Computed values

With r2SCAN + T-matrix and Boltzmann transport, we obtain for Mo on Ga's site in β-Ga2O3 (C2/m) (tetrahedral Ga site, charge +1, 2 unpaired electrons, no free-carrier scattering, 1e20 defects/cm³) (remark: this method missed its lab check on dopants that give free carriers; the defect's scattering is probably a little low; leaves out scattering by the defect's spin or reorientation; the longest shear waves are probably too slow) a mean phonon-defect scattering rate from the force-constant change alone (1 THz) of 2.1 ns⁻¹. With r2SCAN + T-matrix and Boltzmann transport, we obtain for a H(Sb) center in zinc-blende GaSb (neutral, H relaxed off the site, like an interstitial beside a vacancy, 1e20 defects/cm³) (remark: this method missed its lab check; rough, as an atom is too loosely held to be harmonic) a mean phonon-defect scattering rate from the force-constant change alone (0.5 THz) of 1.8 ns⁻¹, a mean phonon-defect scattering rate from the force-constant change alone (1 THz) of 52 ns⁻¹, a mean phonon-defect scattering rate from the force-constant change alone (1.5 THz) of 85 ns⁻¹, a mean phonon-defect scattering rate from the force-constant change alone (2 THz) of 100 ns⁻¹ and a mean phonon-defect scattering rate from the force-constant change alone (3 THz) of 170 ns⁻¹. With r2SCAN + T-matrix and Boltzmann transport, we obtain for a Zr(Mg) center in periclase (MgO) (charge +1, 1 unpaired electron, no free-carrier scattering, 1e20 defects/cm³) (remark: this method missed its lab check on dopants that give free carriers; the defect's scattering is probably a little low; leaves out scattering by the defect's spin or reorientation) a mean phonon-defect scattering rate from the force-constant change alone (2 THz) of 0.44 ns⁻¹, a mean phonon-defect scattering rate from the force-constant change alone (3 THz) of 2.2 ns⁻¹, a mean phonon-defect scattering rate from the force-constant change alone (4 THz) of 6.8 ns⁻¹, a mean phonon-defect scattering rate from the force-constant change alone (6 THz) of 25 ns⁻¹, a mean phonon-defect scattering rate from the force-constant change alone (8 THz) of 71 ns⁻¹ and a mean phonon-defect scattering rate from the force-constant change alone (12 THz) of 170 ns⁻¹. Calculations on a Mgᵢ center in cubic AlP (charge +2, no free-carrier scattering, 1e20 defects/cm³) with PBEsol (partly with r2SCAN force constants) + T-matrix and Boltzmann transport (remark: the same calculation in r2SCAN missed its lab check on dopants that give free carriers; the defect's scattering is probably a little low) yield a mean phonon-defect scattering rate from the force-constant change alone (1 THz) of 0.054 ns⁻¹, a mean phonon-defect scattering rate from the force-constant change alone (1.5 THz) of 0.35 ns⁻¹, a mean phonon-defect scattering rate from the force-constant change alone (2 THz) of 1.5 ns⁻¹, a mean phonon-defect scattering rate from the force-constant change alone (3 THz) of 23 ns⁻¹, a mean phonon-defect scattering rate from the force-constant change alone (4 THz) of 90 ns⁻¹ and a mean phonon-defect scattering rate from the force-constant change alone (6 THz) of 180 ns⁻¹. Calculations on a Co(In) center in GaInZnO₄ (R3m) (ordered model, charge +1, 1 unpaired electron, no free-carrier scattering, 1e20 defects/cm³) with r2SCAN + T-matrix and Boltzmann transport (remark: this method missed its lab check on dopants that give free carriers; the defect's scattering is probably a little low; leaves out scattering by the defect's spin or reorientation; the change in the bonds probably reaches beyond the atoms calculated; the real, disordered material conducts heat much less well) yield a mean phonon-defect scattering rate from the force-constant change alone (0.5 THz) of 0.014 ns⁻¹, a mean phonon-defect scattering rate from the force-constant change alone (1 THz) of 0.21 ns⁻¹, a mean phonon-defect scattering rate from the force-constant change alone (1.5 THz) of 1.2 ns⁻¹, a mean phonon-defect scattering rate from the force-constant change alone (2 THz) of 3.1 ns⁻¹, a mean phonon-defect scattering rate from the force-constant change alone (3 THz) of 38 ns⁻¹ and a mean phonon-defect scattering rate from the force-constant change alone (4 THz) of 56 ns⁻¹. Calculations on interstitial Zn in β-Si3N4 (P63/m) (neutral, 1e20 defects/cm³) with PBEsol (partly with r2SCAN force constants) + T-matrix and Boltzmann transport (remark: the same calculation in r2SCAN missed its lab check; this method makes the pure crystal's conductivity far too high; rough, as an atom is too loosely held to be harmonic) yield a mean phonon-defect scattering rate from the force-constant change alone (2 THz) of 1.0 ns⁻¹, a mean phonon-defect scattering rate from the force-constant change alone (3 THz) of 17 ns⁻¹, a mean phonon-defect scattering rate from the force-constant change alone (4 THz) of 13 ns⁻¹, a mean phonon-defect scattering rate from the force-constant change alone (6 THz) of 50 ns⁻¹, a mean phonon-defect scattering rate from the force-constant change alone (8 THz) of 100 ns⁻¹ and a mean phonon-defect scattering rate from the force-constant change alone (12 THz) of 120 ns⁻¹. With r2SCAN + T-matrix and Boltzmann transport, we obtain for a Fᵢ center in 4H-SiC (4H polytype, charge +1, no free-carrier scattering, 1e20 defects/cm³) (remark: this method missed its lab check on dopants that give free carriers; the defect's scattering is probably a little low; rough, as an atom is too loosely held to be harmonic) a mean phonon-defect scattering rate from the force-constant change alone (2 THz) of 0.050 ns⁻¹, a mean phonon-defect scattering rate from the force-constant change alone (3 THz) of 0.40 ns⁻¹, a mean phonon-defect scattering rate from the force-constant change alone (4 THz) of 4.0 ns⁻¹, a mean phonon-defect scattering rate from the force-constant change alone (6 THz) of 62 ns⁻¹, a mean phonon-defect scattering rate from the force-constant change alone (8 THz) of 100 ns⁻¹ and a mean phonon-defect scattering rate from the force-constant change alone (12 THz) of 66 ns⁻¹. Calculations on a Ti(B) center in cubic BAs (F4̄3m) (charge -1, 2 unpaired electrons, Ti relaxed off the site, like an interstitial beside a vacancy, no free-carrier scattering, 1e20 defects/cm³) with HSE06 (partly with r2SCAN force constants) + T-matrix and Boltzmann transport (remark: the same calculation in r2SCAN missed its lab check on dopants that give free carriers; leaves out scattering by the defect's spin or reorientation; from a small supercell, whose images affect the defect strongly) yield a mean phonon-defect scattering rate from the force-constant change alone (1.5 THz) of 0.92 ns⁻¹, a mean phonon-defect scattering rate from the force-constant change alone (2 THz) of 3.9 ns⁻¹, a mean phonon-defect scattering rate from the force-constant change alone (3 THz) of 97 ns⁻¹, a mean phonon-defect scattering rate from the force-constant change alone (4 THz) of 120 ns⁻¹, a mean phonon-defect scattering rate from the force-constant change alone (6 THz) of 150 ns⁻¹ and a mean phonon-defect scattering rate from the force-constant change alone (8 THz) of 130 ns⁻¹. With HSE06 (partly with r2SCAN force constants) + T-matrix and Boltzmann transport, we obtain for interstitial C in zinc-blende BP (F-43m) (neutral, 1e20 defects/cm³) (remark: the same calculation in r2SCAN missed its lab check; from a small supercell, whose images affect the defect strongly) a mean phonon-defect scattering rate from the force-constant change alone (1.5 THz) of 0.75 ns⁻¹, a mean phonon-defect scattering rate from the force-constant change alone (2 THz) of 2.8 ns⁻¹, a mean phonon-defect scattering rate from the force-constant change alone (3 THz) of 28 ns⁻¹, a mean phonon-defect scattering rate from the force-constant change alone (4 THz) of 220 ns⁻¹, a mean phonon-defect scattering rate from the force-constant change alone (6 THz) of 170 ns⁻¹ and a mean phonon-defect scattering rate from the force-constant change alone (8 THz) of 110 ns⁻¹. Calculations on P on Se's site in zinc-blende ZnSe (F-43m) (charge -1, no free-carrier scattering, 1e20 defects/cm³) with HSE06 (partly with r2SCAN force constants) + T-matrix and Boltzmann transport (remark: the same calculation in r2SCAN missed its lab check on dopants that give free carriers; the defect's scattering is probably a little low) yield a mean phonon-defect scattering rate from the force-constant change alone (0.5 THz) of 0.0013 ns⁻¹, a mean phonon-defect scattering rate from the force-constant change alone (1 THz) of 0.055 ns⁻¹, a mean phonon-defect scattering rate from the force-constant change alone (1.5 THz) of 1.4 ns⁻¹, a mean phonon-defect scattering rate from the force-constant change alone (2 THz) of 12 ns⁻¹ and a mean phonon-defect scattering rate from the force-constant change alone (3 THz) of 10 ns⁻¹. With PBEsol (partly with r2SCAN force constants) + T-matrix and Boltzmann transport, we obtain for a Cᵢ center in alpha-Al₂O₃ (charge -2, no free-carrier scattering, 1e20 defects/cm³) (remark: the same calculation in r2SCAN missed its lab check on dopants that give free carriers; the defect's scattering is probably a little low) a mean phonon-defect scattering rate from the force-constant change alone (2 THz) of 3.2 ns⁻¹, a mean phonon-defect scattering rate from the force-constant change alone (3 THz) of 38 ns⁻¹, a mean phonon-defect scattering rate from the force-constant change alone (4 THz) of 140 ns⁻¹, a mean phonon-defect scattering rate from the force-constant change alone (6 THz) of 200 ns⁻¹, a mean phonon-defect scattering rate from the force-constant change alone (8 THz) of 200 ns⁻¹ and a mean phonon-defect scattering rate from the force-constant change alone (12 THz) of 220 ns⁻¹.